First-principles data

DFT-r2SCAN gives Fe substituting for Pt (site 1 of 2) in VPt3S8 (P-3m1) (1 in 9) (remark: doubtful: the run may have ended in a false, metastable or unconverged electronic or spin state) a density of states N(E) averaged over approximately E_F ± 0.4 eV of 0.346 states/eV per atom, a spin polarization near the Fermi level of 33.48 %, a total magnetic moment per cell of 5.064 Bohr magnetons and a maximum local spin moment of 1.748 Bohr magnetons. DFT-PBEsol predicts that PtPd2Ag6 (C2/m, #12) has a density of states N(E) averaged over approximately E_F ± 0.4 eV of 0.330 states/eV per atom. vdW-DF-cx predicts that La4Au3Ag (Pm, #6) has a density of states N(E) averaged over approximately E_F ± 0.4 eV of 0.908 states/eV per atom. DFT-r2SCAN gives Ir3Te8 (R-3) a density of states N(E) averaged over approximately E_F ± 0.4 eV of 0.318 states/eV per atom.